Computed values

We ran r2SCAN meta-GGA on PrRh3Ge7 (P-421m, #113) and found that its ρ_calc is 8.18 g/cm^3, its E_compound − E_competing phases is 99 meV/atom and its DOS at E_F is 0.34 per eV per atom. We ran r2SCAN meta-GGA on NaTlBeF4 (I-4) and found that its E_form is -2.87 eV atom⁻¹. We ran DFT (PBE) on CsRhPbSn3 (Fmm2, #42) and found that its magnetic moment per atom is 0.00 μB/atom. We ran r2SCAN+rVV10 on Na3Sm2Er3Cl18 (P-6, #174) (remark: 4f moments left out) and found that its magnetic moment per atom is 0.00 μB/atom. We ran HSE06 hybrid DFT on monoclinic scandium oxyfluoride and found that its calculated electronic band gap is 6.41 eV. We ran r2SCAN meta-GGA on ScNi4Zn2 (P42/mnm, #136) and found that its magnetic moment per atom is 0.00 μB/atom. When the (211) surface of B2 VRu (Pm-3m) is calculated with r2SCAN+rVV10, the work function is 4.25 eV. We ran VASP (PBEsol with hybrid band edges) on 10^18.2 cm⁻³ Na-doped SnSe from growth at 400 °C and anion share 1 and found that its log10 of the free hole concentration p in cm⁻³ is 18.65, its log₁₀(compensating charge density/cm⁻³) is 12.66 and its supersaturation in energy terms is -0.374 eV. When Cu5Ga3S7 (P1, #1) is calculated with r2SCAN meta-GGA, the calculated smallest valence-to-conduction band separation at the same k-point is 0.76 eV. We ran r2SCAN meta-GGA on Lu5ScGa10O24 (I-4c2) and found that its ρ_calc is 7.44 g/cm^3, its E_compound − E_competing phases is 10 meV/atom and its cohesive energy (E_coh) is 5.83 eV atom⁻¹. When hieratite (potassium hexafluorosilicate) is calculated with r2SCAN meta-GGA, the E_form is -3.42 eV atom⁻¹. When K2SiF6 (Fm-3m) is measured, the formation enthalpy is -2956 kJ/mol (298 K). When AcRuSi3(1 0 0) surface (I4mm, #107) is calculated with r2SCAN meta-GGA, the γ_surf is 1.26 J/m^2. When Li3OCl (lithium oxychloride) (Pm-3m, #221) is calculated with HSE06 hybrid DFT, the calculated smallest valence-to-conduction band separation at the same k-point is 6.42 eV. We ran PBEsol slabs in finite fields on the Ir electrode with a contact layer of Ru on −1%-strained, BO2-terminated BaZrO3 surface-modified with Ca and Ge and found that its equivalent dead-layer thickness is -0.00678 Å of SiO₂ and its capacitor equivalent oxide thickness t_eq is 1.58 Å. We ran DFT (PBE) on BaRhGe3 (I4mm, #107) and found that its magnetic moment per atom is 0.00 μB/atom. When CaZn2N2 (P-3m1, #164) is calculated with r2SCAN meta-GGA, the weighted surface energy γ̄ (Wulff shape) is 0.97 J/m^2, the surface area fraction of the dominant form on the equilibrium crystal shape is 65 %, the flatness of the equilibrium crystal habit is 1.06, the equilibrium crystal shape (ECS) elongation is 1, the particle sphericity from the Wulff construction is 0.90 and the energy of formation for a particle 5 nanometres in size is -0.446 eV atom⁻¹.